Simulation summary

With HSE06, we obtain for niobium at the zirconium position paired with hydrogen at an interstitial site in m-zirconium dioxide (charge -1, spin 1/2, about C1 symmetry, nucleus: Zr with 7 O at 2.07 to 2.27 Å, 3.53 Å from the atom with the most spin) (remark: hardly checked against measurements for such a metal; the isotropic part is numerically unsure by about 3 MHz; the isotropic part lacks core polarization) an isotropic hyperfine parameter a for zirconium-91 of -4.63 MHz. With r²SCAN+rVV10 on r²SCAN geometries, we obtain for an Co atom dissolved interstitially in amorphous Zr2Al2O7 (charge state +2, averaged over cells) (remark: not checked against measurements; a learned potential made the glass) a diffusion barrier for 10 Å of travel starting at the global-minimum site of 2.59 eV. With harmonic transition-state theory on RPBE//rev-vdW-DF2, we obtain for loss of the cyclo-C(CHCH3)CHCHCHCH ligand from Ir(cyclo-C(CHCH3)CHCHCHCH)(CO)2* to the Ir(111) surface, leaving Ir(CO)2* (remark: an adsorbate's ring lies on the surface, and has nearly left its metal) a log10 of the forward rate coefficient in s⁻¹ at 200 °C of 6.1, a log10 of the forward rate coefficient in s⁻¹ at 300 °C of 7.3 and a log10 of the forward rate coefficient in s⁻¹ at 400 °C of 8.2. With PBEsol on rescaled r²SCAN geometries, we obtain for a free-standing 1.13 nm thick (101) film of titanium trialuminide (No. 139) (D0₂₂ phase, N = 13 layers, Al-terminated both sides, cut at 0.87 Å above the next Al layer, 300 K, j ∥ [010]) (remark: not checked against measurements) a ballistic Landauer conductance per width of 5.97 G₀/nm, a ballistic conductance per unit cross-sectional area of 0.408 ×10¹⁵ S/m², a ballistic G/A as a fraction of the bulk value of 0.743 and a fraction of bulk conductivity at the same constant scattering time of 0.598. With LDA, we obtain for perovskite SrHfO3 with 1 La for Sr and 1 Na for Sr in 8 formula units (lowest arrangement found, stress-free, space group Pm, pseudocubic axes a ≤ b ≤ c, single domain at 0 K and fixed strain) (remark: not checked against measurements) a b-axis relative permittivity between −1 and +1 MV/cm of 28.3, a change in b-axis polarization from 0 to 1 MV/cm, for the stiffer sign of the field of 2.41 μC/cm2, a stored energy density at 1 MV/cm along the b axis for the stiffer field polarity of 1.20 J/cm³, an induced polarization along b at 1 MV/cm for the field polarity with the larger response of 2.43 μC/cm2 and an energy storage density at 1 MV/cm along b, in the softer direction of 1.21 J/cm³. With r²SCAN+rVV10, we obtain for the reaction Cl(g) → Cl(surface) on initially bare Pd(100), after adsorbing 0.8 Cl per nm² (1.21 nm² cell) (remark: this method missed its lab check; its electronic state is in doubt; r2SCAN+rVV10's magnetism here may be an artefact) a mean ΔE_rxn from zero up to this coverage of -3.72 eV. Calculations on an isolated W atom adsorbed on Rh(111) covered by two pseudomorphic Ru overlayers with transition-state theory on PBEsol (remark: not checked against measurements; the added element's arrangement is assumed) yield a surface-diffusion hop rate per path, lowest-barrier direction, 25 °C of 31 s⁻¹, a surface-diffusion hop rate per path, lowest-barrier direction, 100 °C of 4700 s⁻¹, a surface-diffusion hop rate per path, lowest-barrier direction, 250 °C of 1.5e+06 s⁻¹ and a surface-diffusion hop rate per path, lowest-barrier direction, 400 °C of 3.6e+07 s⁻¹. With LAK on r²SCAN geometries, we obtain for an O atom (bonded to 4 In; 3.43 Å from the defect) at interstitial H (charge -1; as a hydroxyl; nearest metals In at 2.7 Å, Zn at 2.7 Å, Ga at 2.8 Å, Zn at 2.8 Å and Zn at 3.3 Å) in amorphous In-Ga-Zn oxide (In:Ga:Zn = 5:1:6) (remark: such values missed their lab check; a learned potential made the glass; it may ionize in a larger cell; metals trap two of the electrons, and in HSE06 such forms are almost never as stable as charge +1; the sign means little, as η is near 1) a nuclear quadrupole coupling constant C_Q of ¹⁷O of 2.09 MHz.